## K4ThO4 [C2/m], (010) surface, 7.5 Å film
r2SCAN+D3(BJ) results
CBM depth below vacuum: 1.13 eV

## Hf2As(10-10) surface [P-62m, hexagonal], 18.7 Å thick
HSE06 results
remark: doubtful: it includes the strain energy of another functional's geometry
surface energy: 1.40 J/m²

## RbAgGaF6 [C2]
SevenNet-0 (machine-learned potential) results
remark: doubtful
isotropic shear modulus μ (Hill approximation): 8.57 GPa
Young's modulus (Voigt–Reuss–Hill average): 23.16 GPa
elastic stiffness coefficient c11: 52.25 GPa
elastic stiffness coefficient c12: 36.74 GPa
elastic stiffness coefficient c13: 12.58 GPa
elastic stiffness coefficient c33: 28.83 GPa

## Hf3ZrIn3 [P63/m], neutral Zr interstitial, 28-atom cell, from the pure elements
PBEsol results
E_form: 3.87 eV

## Ga2Al2BP5 [Cm, monoclinic]
MN15-L results
median of the optical transition energies: 5.450 eV

## In4P3Sb [P1, triclinic]
r2SCAN results
a-axis lattice constant: 4.278 Å
b lattice parameter: 7.428 Å
c lattice constant: 14.69 Å

## CuGaCl2I2 [P1, triclinic], Te at the Cl position (site 1 of 2), 1 out of 12
HSE06 results
calculated maximum gap around the Fermi energy: 1.842 eV
calculated energy separation between the highest filled and lowest empty states: 1.488 eV
total magnetic moment per cell: 1 μB
highest spin moment of any atom: 0.377 μB

## O1-NiO2 [P-3m1], P substituting for Ni, 1 in 9
HSE06+D3(BJ) results
remark: doubtful: it includes the strain energy of another functional's geometry
substitution energy E_sub: -4.56 eV

## LaTiNO2 [I2_12_12_1, orthorhombic], Cl at the O position (5-fold site), 25% Cl substitution
MS2 results
calculated maximum gap around the Fermi energy: 1.195 eV
calculated energy separation between the highest filled and lowest empty states: 0.000 eV

## HgZn5S3Se3 [Pm, monoclinic], P at the S position (next to 2 Hg and 2 Zn), 1 out of 6
PBEsol results
calculated maximum gap around the Fermi energy: 0.869 eV
calculated energy separation between the highest filled and lowest empty states: 0.000 eV

## La3In2Ga [P-3m1, trigonal]
HSE06 results
remark: doubtful: it includes the strain energy of another functional's geometry
E_form: -0.62 eV/atom

## titanium monoselenide (TiSe) [P-6m2, hexagonal], Te at the Se position, 1 out of 18
PBEsol results
substitution energy E_sub: 1.45 eV

## neodymium dioxide (NdO2) [C2/m, monoclinic]
r2SCAN results
highest spin moment of any atom: 2.899 μB

## Y2FeAl2Ga4 [I4/mmm, tetragonal]
r2SCAN results
calculated electronic band gap: 0.00 eV

## Zr4GeSi [P4/mcc, tetragonal]
PET-OMat-S (machine-learned potential) results
atomic volume: 19.8 Å³/atom

## Mg4Au6InHg [P2/m]
PET-MAD-S 1.6 (machine-learned potential) results
Debye temperature from elastic wave velocities: 161.1 K